| Crystal | Space group | Case | Theory | Remark | Result |
|---|---|---|---|---|---|
| Zn4AgAu5 | P4/mmm | - | PBEsol | - | formation enthalpy -0.19 eV/atom |
| InPdTi(10-10) | P6_3/mmc | 8.0 Å thick | r²SCAN | - | mean nearest-neighbour (NN) spacing 2.655 Å; film thickness (nucleus to nucleus) 6.919 Å; minimum interatomic distance 2.606 Å |
| ordered Ga3.5Al0.5N3P | Cm | Si_P (next to 1 Al and 3 Ga), 1-in-4 replacement | r2SCAN+SOC | doubtful: it includes the strain energy of another functional's geometry | substitutional energy 2.21 eV |
| H2AlCl5 | P1 | - | r2SCAN+D3(BJ) | doubtful | directionally averaged hole effective mass (harmonic mean) 4.513 m₀ |
| CaNiPN | P4/nmm | (100) surface, 9.0 Å film | LDA | - | workfunction 3.51 eV |
| ordered In0.375Ga0.625N | Cm | V_Ga^{0} (site 3 of 3), periodic cell with 32 atoms | WC | - | net spin magnetisation per cell 2.944 Bohr magnetons; largest atomic spin magnetic moment 0.632 Bohr magnetons |
| GaCu2BaS4 | I-42m | - | r²SCAN | - | volume per atom 21.1 Å^3/atom |
| L12 Co3Ta | Pm-3m | Mo_Ta, 1-in-8 replacement | r²SCAN | - | substitutional energy 0.97 eV |